Within DD-PBE0, an O vacancy holding two H in amorphous InGaZnO4 (cooled at 3 K/ps) (remark: a learned potential made the glass; not checked against measurements) is found to have a standard deviation of the ε(+2/0) transition level across defect sites of 0.20 eV and a site-to-site variation (standard deviation) of the +2/0 level, after any energetically favourable hop at each charge of 0.24 eV.